Simulation summary

1. Ni₂CuSn (Pmmn, No. 59): r2SCAN imaginary dielectric function ε2 (interband only) at 3 eV 9.5, imaginary dielectric function ε2 (interband only) at 5 eV 8.4
2. La₂GdSbO₇ (Imma, No. 74): r2SCAN average gadolinium spin moment with its induced spin polarisation included 7 μ_B